## bare Cu2O (111) substrate, Cl atom (in Cl2HSi; bonded to Si, and to Cu of the surface) of reacted SiHCl3 (split into Cl2HSi (on Cu and O) and Cl (on Cu)), surface concentration Γ = 0.81 nm⁻²
r²SCAN on r²SCAN+rVV10 geometries results
remark: another termination may be more stable; the surface is metastable, as it has a lower form; includes a rearrangement of the slab; other products may be lower
ground-state Bader charge of Cl: -0.70 e
q_Bader(Cl) with the core hole (hole charge included): -0.05 e
adsorbate's uptake of Bader electrons in response to core ionisation (overstates the charge transfer): 0.27